Calculated properties

NiSbTi (space group F-43m, #216) by HSE -> formation energy per atom -0.60 eV/atom
Bi2CuGa3Te2 (space group P-4m2, #115) by r²SCAN -> formation energy per atom -0.16 eV/atom
L12 Cu3Al (space group Pm-3m) by AM05 (remark: doubtful: it includes the strain energy of another functional's geometry) -> formation energy per atom -0.18 eV/atom; vs measured: Cu3Al (phase not stated): formation enthalpy = -0.182 eV/atom (298 K)
rock-salt AlP (space group Fm-3m) by RPA@r²SCAN -> formation energy per atom -0.45 eV/atom; vs measured: AlP (F-43m): formation enthalpy = -166.5 kJ/mol (single crystal, 298 K)
HfS2 (space group Pca2_1, #29) by SCAN (remark: doubtful: it includes the strain energy of another functional's geometry) -> formation energy per atom -1.68 eV/atom
Bi6Ca4O13 (space group Amm2, #38) by MACE-MPA-0+D3(BJ) (machine-learned potential) -> formation energy per atom -2.09 eV/atom
Al4InP4Sb (space group I-4) by r²SCAN -> formation energy per atom -0.56 eV/atom
AgSSb (space group Pnma, #62) by PET-OMat-S (machine-learned potential) -> formation energy per atom -0.10 eV/atom
Se7Ta4Te (space group P3m1, #156) by DFT-LDA (remark: doubtful: it includes the strain energy of another functional's geometry) -> formation energy per atom -0.71 eV/atom
CTi3 (space group Cmcm, #63) by optB86b-vdW (remark: doubtful: it includes the strain energy of another functional's geometry) -> formation energy per atom -0.41 eV/atom
AuBa2Sb (space group Fm-3m, #225) by RPA@r²SCAN -> formation energy per atom -1.08 eV/atom
CaGa2Si2 (space group P6_3/mmc, #194) by PET-OMAD-S (machine-learned potential) -> formation energy per atom -0.24 eV/atom
HfRu2Ti (space group P4/mmm, #123) by rSCAN -> formation energy per atom -0.80 eV/atom
CGa2NV4 (space group P-3m1, #164) by HSE (remark: doubtful: it includes the strain energy of another functional's geometry) -> formation energy per atom -0.73 eV/atom
Rh2In3 (space group P-3m1) by SCAN (remark: doubtful: it includes the strain energy of another functional's geometry) -> formation energy per atom -0.46 eV/atom
HfIrRuSi2 (space group I-4m2, #119) by GGA-PBEsol -> formation energy per atom -0.85 eV/atom
AgCu4Zr (space group F-43m, #216) by MACE-MPA-0 (machine-learned potential) -> formation energy per atom -0.16 eV/atom
CdZn3Te2Se2 (space group Pmm2) by MACE-MPA-0 (machine-learned potential) -> formation energy per atom -0.57 eV/atom
Ba3LaO9Y3 (space group R3, #146) by r²SCAN+D3(BJ)-ATM (remark: doubtful: it includes the strain energy of another functional's geometry) -> formation energy per atom -3.46 eV/atom
Lu2S (space group P6_3mc, #186) by DFT-LDA -> formation energy per atom -1.35 eV/atom
LaCu2Al3 (space group P6/mmm) by MACE-MPA-0 (machine-learned potential) -> formation energy per atom -0.44 eV/atom
Ru3Ti (space group Pm-3m, #221) by HSE (remark: doubtful: it includes the strain energy of another functional's geometry) -> formation energy per atom -0.23 eV/atom
Br5I3V4 (space group Cm, #8) by DFT-LDA (remark: not the ground state; doubtful: it includes the strain energy of another functional's geometry) -> formation energy per atom -0.99 eV/atom
Mo4AlC2As (space group P-6m2) by DFT-LDA (remark: doubtful: it includes the strain energy of another functional's geometry) -> formation energy per atom -0.16 eV/atom
MnCoNi10 (space group C2/m) by AM05 (remark: doubtful: it includes the strain energy of another functional's geometry) -> formation energy per atom -0.02 eV/atom
CdK2Te4Th (space group P2/m, #10) by r²SCAN -> formation energy per atom -1.20 eV/atom
AlInNiPd (space group F-43m, #216) by LAK -> formation energy per atom -0.36 eV/atom
Cu2STe (space group Cmc2_1, #36) by r²SCAN -> formation energy per atom -0.07 eV/atom
A15 AuZr3 by WC (remark: doubtful: it includes the strain energy of another functional's geometry) -> formation energy per atom -0.39 eV/atom
AuCaGaIn (space group C2/m, #12) by MS-B86bl (remark: doubtful: it includes the strain energy of another functional's geometry) -> formation energy per atom -0.61 eV/atom
F6K2PbSn (space group Pm, #6) by DFT-LDA -> formation energy per atom -2.59 eV/atom
PRhSe (space group P2_13, #198) by vdW-DF2 -> formation energy per atom -0.54 eV/atom